1. formation of GeH2F2 and GeH4 from HF and GeH2F(GeH3) in aqueous solution, un-ionized molecules at 1 M in pure water, without explicit solvation: r2SCAN-D4/SMD//B3LYP-D4 (remark: checked against only a few measurements; the continuum hydrates HF too weakly) Δ_rG(25 °C) -40.9 kJ/mol
2. surface reaction CH3C_ads → CH3_ads + C_ads over Pt(111): rev-vdW-DF2 (remark: not checked against measurements) ΔE_rxn (species adsorbed separately) 0.89 eV
3. amorphous TiO2 with 4.1 OH/nm², reaction [C4H9S]* + Ru(tmm)(CO)3 → [C4H9S]Ru(tmm)(CO)2* + CO (Ru(tmm)(CO)3 = tricarbonyl(trimethylenemethane)ruthenium) at a full inhibitor layer of butanethiol (bound by BuSH + OH* → C4H9S* + H2O; 2.7 per nm²), less one molecule per cell,, 1.46 nm² supercell, gas pressure 10 Pa: transition-state theory on optB88-vdW//r2SCAN+rVV10 (remark: not checked against measurements; one patch of a glass that a learned potential made; with estimated vibrations) Arrhenius desorption energy E_des of the gaseous product, T = 250 °C 0.23 eV, log10 of the first-order rate constant for desorption of the gaseous product in s⁻¹ at 250 °C 12.1
4. OH-terminated α-cristobalite SiO2(101), 4.9 single SiOH/nm², reaction Hf-O-H* + AlMe3 → Hf-O-AlMe2* + CH4 (next cycle's ligand exchange; following O-H* + HfCl4 → O-HfCl3* + HCl and then O-HfCl3* + H2O → O-HfCl2(OH)* + HCl and then O-HfCl2(OH)* + H2O → O-HfCl(OH)2* + HCl and then O-HfCl(OH)2* + H2O → O-Hf(OH)3* + HCl; the grafted Hf is bonded to one O and one OH of the surface), cell cross-section 1.63 nm² parallel to the surface: transition-state theory on RPBE//r2SCAN+rVV10 (remark: r2SCAN+rVV10 missed its lab check on barriers) lg(r/s⁻¹) per free surface site, gas → TS, 1 Torr, 400 °C -1.8, base-10 logarithm of the rate constant (s⁻¹) at 100 °C, with the adsorbed state as the initial state 5.8, base-10 logarithm of the rate constant (s⁻¹) at 200 °C, with the adsorbed state as the initial state 7.3, base-10 logarithm of the rate constant (s⁻¹) at 300 °C, with the adsorbed state as the initial state 8.2, base-10 logarithm of the rate constant (s⁻¹) at 400 °C, with the adsorbed state as the initial state 8.9